DFT results

r²SCAN+SOC run on Mo3Ge (P4/mmm) finished: density of states within about 0.2 eV of the Fermi level = 0.921 states/eV per atom, mean Fermi velocity = 4.139 10⁵ m/s
GGA-PBEsol run on Ga2Te5 (I4/m) (remark: doubtful) finished: static dielectric constant = 25.5
HISS run on CdZn₂Se₃ (P3m1, no. 156), at 1.5 GPa finished: volume = 24.0 Å³ per atom
PET-OMAD-S+D3(BJ) (machine-learned potential) run on ScLiTe2 (R3m) finished: formation energy = -1.13 eV per atom
r²SCAN run on Cd₂As₂O₇ (cadmium pyroarsenate) (C2/c, no. 15) finished: density = 5.344 g/cm³, mean distance to the nearest neighbour = 1.781 Å, lattice constant b = 9.075 Å, lattice constant c = 9.738 Å, β of the conventional cell = 101.7 °, mean distance from Cd to its 5 nearest neighbours = 2.281 Å
HSE06 run on SrPbN2 (I-42d) finished: calculated band gap = 1.21 eV
GGA-PBEsol run on Mg2Zn2S3Te (Cmmm) finished: volume = 18.5 Å³ per atom
r²SCAN+SOC run on RbK3Na2Sb2 (P3m1) finished: volume = 38.6 Å³ per atom
GGA-PBEsol run on BeO (beryllium oxide) (Pm3̄n, no. 223) finished: Poisson's ratio (Hill average) = 0.277, longitudinal speed of sound in a polycrystal = 10.90 km/s, transverse speed of sound in a polycrystal = 6.053 km/s, elastic Debye temperature = 987.4 K; vs experiment: BeO (P63mc): transverse speed of sound = 7.03 km/s (ceramic, Thermalox grade, sample density 2.84 g/cm3), Debye temperature = 1173 K; BeO (bromellite, P63mc): longitudinal speed of sound = 12.05 km/s (polycrystal, 298 K, ultrasonic interferometry); BeO (hexagonal, P63mc): Poisson's ratio = 0.26 (ceramic, 99.5% pure)
HSE06 run on YTaAl (P4/nmm) (remark: without LO-TO splitting) finished: highest zone-center phonon = 300 cm⁻¹
GGA-PBEsol run on Nb₂RuNi (P4/mmm, no. 123), on the lattice of W2RuNi finished: density of states within about 0.2 eV of the Fermi level = 0.798 states/eV per atom, mean Fermi velocity = 5.522 10⁵ m/s, largest spin moment on one atom = 0.000 μB
LDA run on AgInSnS4 (I-4) finished: elastic Debye temperature = 231.6 K